Calculated properties

Within HSE06 hybrid DFT, AuBGeS₄ (I-4) (keeping the AgBGeS₄ lattice) is found to have a calculated minimum direct band gap of 2.392 eV and a harmonic average of the effective mass of holes over crystal directions of 1.567 mₑ.